When a Zn atom (bonded to 4 O; 3.65 Å from the defect) at an O vacancy holding one H (charge +1; as H on metal; the missing O was bonded to 4 Zn; nearest metals Zn at 1.8 Å, Zn at 2.1 Å, Zn at 2.7 Å, Zn at 2.8 Å and Ga at 3.5 Å) in In-Ga-Zn oxide (amorphous, 1:3:6 metal atomic ratio) is calculated with HSE06 on r2SCAN geometries (remark: such values missed their lab check; a learned potential made the glass), the quadrupole coupling C_Q of ⁶⁷Zn is 25.9 MHz. When a Zn atom (bonded to 4 O; 3.90 Å from the defect) at interstitial H (charge +1; as a hydroxyl; nearest metals Zn at 2.4 Å, Zn at 2.5 Å, Zn at 2.6 Å, In at 2.7 Å and Zn at 3.0 Å) in a-InZnO (In:Zn = 1:2) is calculated with r²SCAN (remark: such values missed their lab check; a learned potential made the glass), the quadrupole coupling C_Q of ⁶⁷Zn is 16.2 MHz and the field-gradient asymmetry η is 0.37. We ran HSE06 on r2SCAN geometries on a Zn atom (bonded to 4 O at 1.92 to 2.10 Å) in amorphous In-Zn oxide (In:Zn = 1:5) (defect-free, quenched sample 4) (remark: such values missed their lab check; a learned potential made the glass; the sign means little, as η is near 1) and found that its quadrupole coupling C_Q of ⁶⁷Zn is 21.3 MHz. We ran r²SCAN on a Zn atom (bonded to 4 O; 2.35 Å from the defect) at interstitial H (charge -1; as H on metal; nearest metals Zn at 1.6 Å, In at 2.0 Å, Zn at 2.4 Å, Zn at 2.6 Å and Zn at 3.2 Å) in amorphous In-Ga-Zn oxide (In:Ga:Zn = 5:1:6) (remark: such values missed their lab check; a learned potential made the glass; usually not the lowest form at this charge; includes a lasting rearrangement of the glass) and found that its quadrupole coupling C_Q of ⁶⁷Zn is -18.9 MHz and its field-gradient asymmetry η is 0.15. We ran LAK on r2SCAN geometries on a Zn atom (neighbours O at 1.91, 2.01 and 2.13 Å; H at 1.63 Å; nearest metal Zn at 2.69 Å; 1.63 Å from the defect) at an O vacancy holding one H (charge -1; as H on metal; the missing O was bonded to 1 Ga and 2 Zn; nearest metals Ga at 1.5 Å, Zn at 1.5 Å, Zn at 1.9 Å, Zn at 3.1 Å and Zn at 3.2 Å) in a-GaZnO (Ga:Zn = 1:5) (remark: such values missed their lab check; a learned potential made the glass; it may ionize in a larger cell; metals trap two of the electrons, and in HSE06 such forms are almost never as stable as charge +1) and found that its quadrupole coupling C_Q of ⁶⁷Zn is 25.8 MHz and its field-gradient asymmetry η is 0.51. When a Zn atom (neighbours O at 1.92, 1.95, 2.02 and 2.11 Å; nearest metal Ga at 2.83 Å; 3.29 Å from the defect) at an O vacancy (charge +2; the missing O was bonded to 3 Ga; nearest metals Ga at 1.8 Å, Ga at 1.8 Å, Ga at 2.3 Å, Zn at 3.3 Å and Zn at 3.4 Å) in a-GaZnO (Ga:Zn = 1:1) is calculated with LAK on r2SCAN geometries (remark: such values missed their lab check; a learned potential made the glass; includes a lasting rearrangement of the glass), the quadrupole coupling C_Q of ⁶⁷Zn is -21.2 MHz and the field-gradient asymmetry η is 0.63. When a Zn atom (bonded to 4 O; 3.33 Å from the defect) at interstitial H (charge +1; as a hydroxyl; nearest metals Zn at 2.3 Å, Zn at 2.4 Å, Ga at 2.6 Å, Zn at 2.7 Å and Zn at 3.1 Å) in amorphous Ga-Zn oxide (Ga:Zn = 1:2) is calculated with HSE06 on r2SCAN geometries (remark: such values missed their lab check; a learned potential made the glass; includes a lasting rearrangement of the glass), the quadrupole coupling C_Q of ⁶⁷Zn is -19.2 MHz. When a Zn atom (bonded to 5 O; 3.85 Å from the defect) at an O vacancy holding one H (charge +1; as H on metal; the missing O was bonded to 1 Ga and 2 Zn; nearest metals Ga at 1.8 Å, Zn at 2.1 Å, Zn at 2.8 Å, Zn at 3.2 Å and Zn at 3.3 Å) in amorphous In-Ga-Zn oxide (In:Ga:Zn = 1:1:4) is calculated with LAK on r2SCAN geometries (remark: such values missed their lab check; a learned potential made the glass), the quadrupole coupling C_Q of ⁶⁷Zn is 16.7 MHz. We ran HSE06 on r2SCAN geometries on a Zn atom (bonded to 5 O at 2.03 to 2.12 Å) in amorphous In-Ga-Zn oxide (In:Ga:Zn = 2:3:1) (defect-free, quenched sample 3) (remark: such values missed their lab check; a learned potential made the glass) and found that its quadrupole coupling C_Q of ⁶⁷Zn is 18.9 MHz. When a Zn atom (bonded to 4 O; 3.54 Å from the defect) at an O vacancy with one H 2.1 Å away (charge -1; as H on metal; the missing O was bonded to 3 Ga; the metals nearest to the vacant site are Ga at 1.5 Å, Ga at 1.7 Å, Ga at 2.5 Å, Ga at 3.5 Å and Zn at 3.5 Å) in a-GaZnO (Ga:Zn = 5:1) is calculated with HSE06 on r2SCAN geometries (remark: such values missed their lab check; a learned potential made the glass; metals trap two of the electrons; the sign means little, as η is near 1), the quadrupole coupling C_Q of ⁶⁷Zn is -21.2 MHz. When a Zn atom (bonded to 4 O; to 5 O without the defect; 2.50 Å from the defect) at an O vacancy holding one H (charge -1; as H on metal; the missing O was bonded to 1 In, 1 Ga and 1 Zn; nearest metals Ga at 1.8 Å, Zn at 2.5 Å, In at 2.6 Å, Zn at 3.0 Å and In at 3.5 Å) in In-Ga-Zn oxide (amorphous, 4:2:3 metal atomic ratio) is calculated with HSE06 on r2SCAN geometries (remark: such values missed their lab check; a learned potential made the glass; it may ionize in a larger cell; metals trap two of the electrons, and in HSE06 such forms are almost never as stable as charge +1), the quadrupole coupling C_Q of ⁶⁷Zn is 48.4 MHz. We ran r²SCAN on a Zn atom (bonded to 6 O; 3.72 Å from the defect) at an O vacancy with one H 2.2 Å away (charge -1; as H on metal; the missing O was bonded to 1 In and 2 Ga; the metals nearest to the vacant site are Ga at 1.0 Å, Ga at 1.8 Å, In at 2.7 Å, In at 3.0 Å and Zn at 3.4 Å) in In-Ga-Zn oxide (amorphous, 2:1:1 metal atomic ratio) (remark: such values missed their lab check; a learned potential made the glass; metals trap two of the electrons, and in HSE06 such forms are almost never as stable as charge +1) and found that its quadrupole coupling C_Q of ⁶⁷Zn is 14.2 MHz and its field-gradient asymmetry η is 0.30. When a Zn atom (bonded to 3 O and 1 H; to 4 O without the defect; 1.78 Å from the defect) at an O vacancy holding one H (charge +1; as H on metal; the missing O was bonded to 1 In, 1 Ga and 1 Zn; nearest metals Zn at 2.0 Å, Ga at 2.0 Å, In at 2.9 Å, Ga at 3.1 Å and Ga at 3.2 Å) in In-Ga-Zn oxide (amorphous, 1:2:1 metal atomic ratio) is calculated with LAK on r2SCAN geometries (remark: such values missed their lab check; a learned potential made the glass), the quadrupole coupling C_Q of ⁶⁷Zn is 16.7 MHz. We ran LAK on r2SCAN geometries on a Zn atom (bonded to 4 O; 2.55 Å from the defect) at interstitial H (charge -1; as a hydroxyl; nearest metals Zn at 2.4 Å, Ga at 2.5 Å, Zn at 2.6 Å, Ga at 2.6 Å and In at 3.1 Å) in In-Ga-Zn oxide (amorphous, 1:4:1 metal atomic ratio) (remark: such values missed their lab check; a learned potential made the glass; metals trap two of the electrons, and in HSE06 such forms are almost never as stable as charge +1; includes a lasting rearrangement of the glass) and found that its quadrupole coupling C_Q of ⁶⁷Zn is -25.5 MHz. We ran r²SCAN on a Zn atom (bonded to 4 O at 1.87 to 2.17 Å) in In-Ga-Zn oxide (amorphous, 2:1:2 metal atomic ratio) (defect-free, quenched sample 6) (remark: such values missed their lab check; a learned potential made the glass) and found that its quadrupole coupling C_Q of ⁶⁷Zn is 33.3 MHz and its field-gradient asymmetry η is 0.46. When a Zn atom (bonded to 4 O; 1.80 Å from the defect) at an O vacancy (charge +2; the missing O was bonded to 4 Zn; nearest metals Zn at 1.8 Å, Zn at 1.9 Å, Zn at 2.0 Å, Zn at 2.1 Å and Zn at 3.0 Å) in a-InZnO (In:Zn = 1:3) is calculated with LAK on r2SCAN geometries (remark: such values missed their lab check; a learned potential made the glass; the sign means little, as η is near 1), the quadrupole coupling C_Q of ⁶⁷Zn is 7.4 MHz.